Simulation summary

When the (131) surface plane of Gd1 Hg5 (space group Cmmm) is calculated with DFT-r2SCAN, the electron work function is 3.80 eV.

When the (11$\bar{2}$0) surface plane of Ga3 Ir1 Ti2 (space group P6$_{3}$/mmc) is calculated with DFT-r2SCAN, the electron work function is 4.13 eV.